First-principles data

At the transition-state theory on optB88-vdW//r²SCAN+rVV10 level, HfCl4 adsorbed on a full inhibitor layer of butylphosphonic acid (bound by BuPO3H2 → PC4H10O3* + ½ H2; 5.7 per nm²), less one molecule per cell, on bare (0001) face of ruthenium (1.57 nm² cell, gas at 10 Pa) (remark: not checked against measurements; the reference layer relaxed to a lower form; with estimated vibrations) shows a log10 of the equilibrium fractional coverage of the molecular (non-dissociated) precursor state at 250 °C, ignoring its reactions of -8.9.